OH-terminated amorphous HfO2 (6.7 OH nm⁻²), reaction O-H* + HfCp(NMe2)3 → O-Hf(C5H5)(NMe2)2* + HNMe2 (HfCp(NMe2)3 = (cyclopentadienyl)tris(dimethylamido)hafnium) at a full inhibitor layer of acetylacetone (enol) (bound by Hacac + OH* → C5H7O2* + H2O; 3.3 per nm²), less one molecule per cell,, 1.19 nm² supercell, gas pressure 10 Pa by transition-state theory on rev-vdW-DF2//r2SCAN+rVV10 (remark: not checked against measurements; a surface atom is drawn up, over an unknown barrier; an unconfirmed saddle; one patch of a glass that a learned potential made; with estimated vibrations) -> log₁₀ of the net reaction rate per surface site (s⁻¹) at 150 °C, side reactions ignored -15.3, log₁₀ of the net reaction rate per surface site (s⁻¹) at 250 °C, side reactions ignored -13.3, log₁₀ of the net reaction rate per surface site (s⁻¹) at 350 °C, side reactions ignored -11.9